Computed values

* Pd2Cu in I4/mmm, on the lattice of Au2Cu: PBEsol lowest optical-branch frequency at the BZ center (negative for an imaginary mode) 104.9 1/cm, phonon-limited basal-plane resistivity at room temperature 10.08 μΩ cm, phonon-limited resistivity along the c axis at room temperature 11.45 μΩ cm, λep 0.260, 300 K electron mean free path 11.83 nm
* rhombohedral B6 Nb2 W1 in R3̄m, cell parameters taken from Mo₂WB₆: r2SCAN density of states within about 0.2 eV of the Fermi energy 0.381 states/eV per atom
* orthorhombic Li2 Se3 Ti1 in Imm2: PBEsol formation energy per atom -1.06 eV/atom
* tetragonal Os1 Pt4 in I4/m: SevenNet-l3i5 (machine-learned potential) lowest optical-branch frequency at the BZ center (negative for an imaginary mode) 84.21 1/cm
* InGa2P2Sb in Cm: HSE06 computed bandgap 1.18 eV
* VPd2Zn in P4/mmm: LDA (remark: without LO-TO splitting) highest phonon wavenumber at q = 0 (without LO–TO splitting) 285 1/cm
* B5N3PAs in Imm2: HSE06 computed smallest valence-to-conduction band gap at the same k-point 1.197 eV
* rhombohedral As4 B1 Ga3 in R3m: r2SCAN (remark: without LO-TO splitting) highest phonon wavenumber at q = 0 (without LO–TO splitting) 637 1/cm
* trigonal Ge1 Pb2 Te3 in P3̄m1: CAM-B3LYP computed smallest valence-to-conduction band gap at the same k-point 3.337 eV
* cubic Bi1 F6 Fr2 Rb1 in Fm3̄m: HSE12 bulk modulus K 27 GPa
* Cd7Sn3 in C2/m: AM05 (remark: doubtful: it includes the strain energy of another functional's geometry) formation energy per atom 0.04 eV/atom
* orthorhombic LaGaO3 in Pnma, +3% shear strain between [001] and [010]: PBEsol energy relative to the unstrained structure 3.110 meV atom⁻¹, stress in shear 2.825 GPa